First-principles data

- low-cristobalite SiO2(101) (single-silanol coverage: 4.9 nm⁻²), band of the Si-O stretch of OH bonded to Si (mixed with the motion of the slab's own bonds; the higher in wavenumber of 2 such; one mode per cell) at the reacting site after the step O-SiH2I* + H2O → O-SiH2(OH)* + HI (earlier: SiH2I2 binds at O-H and loses I as HI), in-plane cell area of 1.6 nm²: PBEsol (remark: such values missed their lab check in r2SCAN+rVV10; the product may have lower forms) harm. freq. 939 1/cm
- wurtzite GaN, O in an interstitial position, charge 0, Cs symmetry, local vibrational mode: the 3rd highest of 3, in a phonon gap: RPBE at r2SCAN's lattice (remark: its lab check passed, but had no case like this) harm. freq. 369 1/cm
- H/Si(001)-(2×1), band of the rock of SiH2 bonded to two Si (the higher in wavenumber of 2 such; one mode per cell) at the reacting site before the step H* + H* → H2(g) (with one atom from each of two neighbouring top atoms that aren't dimerised (SiH-H and SiH-H); each site atom also has an outer H), in-plane cell area of 2.4 nm²: rev-vdW-DF2 (remark: less sure, as it couples to atoms that were held) harm. freq. 413 1/cm
- gaseous HfFCl2, name: dichlorofluorohafnium: ωB97X-D3(BJ) harmonic vibrational frequency of mode 1 of 6 (ascending order) 56 1/cm, harmonic vibrational frequency of mode 2 of 6 (ascending order) 84 1/cm, harmonic vibrational frequency of mode 3 of 6 (ascending order) 130 1/cm, harmonic vibrational frequency of mode 4 of 6 (ascending order) 379 1/cm, harmonic vibrational frequency of mode 5 of 6 (ascending order) 395 1/cm, harmonic vibrational frequency of mode 6 of 6 (ascending order) 650 1/cm
- (0001) surface of β-Si3N4 bearing 6.0 NH2 and 6.0 NH per square nanometer, band of the umbrella of CH3 bonded to Si (2 modes per cell) at the reacting site after the step N-H* + SiMe3Cl → N-SiMe2Cl* + CH4, in-plane cell area of 1.5 nm²: PBEsol (remark: such values missed their lab check in r2SCAN+rVV10; the product may have lower forms) intensity-weighted ⟨ν̃_harm⟩ 1205 1/cm
- Ge(100)-(2×1) with coadsorbed OH and H (one pair per dimer, all OH along one edge of the dimer row), band of the torsion of OH bonded to Ge (2 modes per cell), in-plane cell area of 1.3 nm²: PBEsol intensity-weighted ⟨ν̃_harm⟩ 279 1/cm
- gaseous SnClBr2, name: dibromochlorotin: ωB97X-D3(BJ) harmonic vibrational frequency of mode 1 of 6 (ascending order) 68 1/cm, harmonic vibrational frequency of mode 2 of 6 (ascending order) 86 1/cm, harmonic vibrational frequency of mode 3 of 6 (ascending order) 102 1/cm, harmonic vibrational frequency of mode 4 of 6 (ascending order) 253 1/cm, harmonic vibrational frequency of mode 5 of 6 (ascending order) 281 1/cm, harmonic vibrational frequency of mode 6 of 6 (ascending order) 379 1/cm
- hydroxylated (-111)-oriented monoclinic HfO2 surface with 2.3 × 10¹⁴ terminal and 2.3 × 10¹⁴ bridging OH per cm², band of the O-H stretch of hydrogen-bonded OH bonded to two Hf (2 modes per cell) at the reacting site before the step O-H* + HfBr4 → O-HfBr3* + HBr, in-plane cell area of 1.3 nm²: r2SCAN+rVV10 (remark: such values missed their lab check in r2SCAN+rVV10) intensity-weighted ⟨ν̃_harm⟩ 3110 1/cm, harmonic frequency ω of the deuterated analog (D for H) 2269 1/cm
- gaseous Mg(NH2)⁺, singlet, cation of: amidomagnesium: ωB97X-D3(BJ) harmonic vibrational frequency of mode 1 of 6 (ascending order) 114 1/cm, harmonic vibrational frequency of mode 2 of 6 (ascending order) 612 1/cm, harmonic vibrational frequency of mode 3 of 6 (ascending order) 793 1/cm, harmonic vibrational frequency of mode 4 of 6 (ascending order) 1539 1/cm, harmonic vibrational frequency of mode 5 of 6 (ascending order) 3594 1/cm, harmonic vibrational frequency of mode 6 of 6 (ascending order) 3680 1/cm
- HfZrO4 (space group Pc, No. 7), complex formed by H in an interstitial position and H in an interstitial position, polar orthorhombic phase, Hf and Zr in alternate (001) planes, charge 0, C1 symmetry, local vibrational mode: the 2nd highest of 4, a rattling of H2 mixed with its rotation, which is far from harmonic: r2SCAN harm. freq. 1178 1/cm, harmonic frequency with both H atoms of the defect replaced by D 850 1/cm
- wurtzite AlN (space group P63mc), interstitial C, charge +2, C3v symmetry, local vibrational mode: the only one, mainly a stretch of N-C: r2SCAN harm. freq. 2023 1/cm, harmonic frequency with ¹³C substituted for ¹²C at the defect C atom 1979 1/cm, harmonic LVM frequency for ¹⁵N instead of ¹⁴N at one nitrogen located 1.19 Å from the defect carbon 1994 1/cm
- 2H-MoS2 (space group P63/mmc), N on S's site next to Nb on Mo's site, 2H polytype, at the measured lattice, charge 0, Cs symmetry, local vibrational mode: the 4th highest of 4, mostly of atoms other than the defect's N, in a phonon gap: r2SCAN (remark: its lab check passed, but had no case like this) harm. freq. 259 1/cm, ν̃_harm (¹⁴N → ¹⁵N at the defect's N) 259 1/cm
- 4H-SiC, complex formed by H in an interstitial position and the Si vacancy, 4H polytype, charge -3, Cs symmetry, local vibrational mode: the 3rd highest of 3 found about its light atoms, a bend or wag of H across its bond to C: PBEsol at r2SCAN's lattice (remark: further local modes may be missing) harm. freq. 975 1/cm
- gaseous AlO(OH)⁻, doublet, anion of: hydroxooxoaluminium: ωB97X-D3(BJ) harmonic vibrational frequency of mode 1 of 6 (ascending order) 225 1/cm, harmonic vibrational frequency of mode 2 of 6 (ascending order) 356 1/cm, harmonic vibrational frequency of mode 3 of 6 (ascending order) 663 1/cm, harmonic vibrational frequency of mode 4 of 6 (ascending order) 725 1/cm, harmonic vibrational frequency of mode 5 of 6 (ascending order) 984 1/cm, harmonic vibrational frequency of mode 6 of 6 (ascending order) 3860 1/cm
- gaseous IrO2I⁺, doublet, cation of: iododioxoiridium: ωB97X-D3(BJ) harmonic vibrational frequency of mode 1 of 6 (ascending order) 146 1/cm, harmonic vibrational frequency of mode 2 of 6 (ascending order) 198 1/cm, harmonic vibrational frequency of mode 3 of 6 (ascending order) 231 1/cm, harmonic vibrational frequency of mode 4 of 6 (ascending order) 279 1/cm, harmonic vibrational frequency of mode 5 of 6 (ascending order) 1066 1/cm, harmonic vibrational frequency of mode 6 of 6 (ascending order) 1125 1/cm
- β-Ga2O3, complex formed by an O interstitial and H in an interstitial position, charge -1, C1 but nearly Cs symmetry, local vibrational mode: the 3rd highest of 5, a bend or wag of H across its bond to O: HSE06 at r2SCAN's lattice harm. freq. 1097 1/cm